First-principles data

Calculations on Mg₂Sc₂Pt₃ in R3̄m with DFT (PBEsol) yield a formation energy per atom of -1.0 eV atom⁻¹.
With r2SCAN+D3(BJ), we obtain for C2H6Cl5SeTa in Cmc21 (+3.38% shear strain between [001] and [100]) a mean nearest-neighbour distance of 1.636 Å, a minimum first-shell distance around H of 1.085 Å and a longest center-to-vertex distance in the H coordination polyhedron of 1.087 Å.
With PET-OMAD-S (machine-learned potential), we obtain for Mg₂RuAl in P6₃/mmc a lowest optical phonon frequency at Γ (imaginary shown as negative) of 94.85 1/cm.
Calculations on HfWCSi in R3m (at 20 GPa) with DFT (PBEsol) yield a cell volume per atom of 13 Å³/atom.